Computed values

crystal & symmetry & case & method & calculated band gap [eV] \\
\hline
zinc hafnium nitride ZnHfN2 & P3m1, #156 & (11-20) surface plane, film thickness 8.1 Å & vdW-DF2 & 2.17 \\
Au4Cu4In & I4/m & (100) surface, 4.0 Å film & HISS & 0.00 \\
Hf3SSe9Zr2 & Cm, #8 & - & HSE12 & 1.34 \\
La-Zn-Al compound La5Zn4Al & P4/mmm, #123 & (101) surface plane, film thickness 10.9 Å & r2SCAN+SOC & 0.00 \\
Ir-Cu compound IrCu3 & P4/nmm, #129 & (100) surface plane, film thickness 5.4 Å & r²SCAN & 0.00 \\
Sr-Mg-Zn compound SrMgZn & - & (001)-oriented film, ~8 Å thick, indexed on the ordered crystal's axes & GGA-PBEsol & 0.00 \\
titanium tantalum nitride Ti4TaN4 & I4/m, #87 & (100) surface plane, film thickness 6.6 Å & HISS & 0.00 \\
Fe-Al compound Fe2Al & I4/mmm, #139 & (100) surface plane, film thickness 7.2 Å & HSE06 & 0.00 \\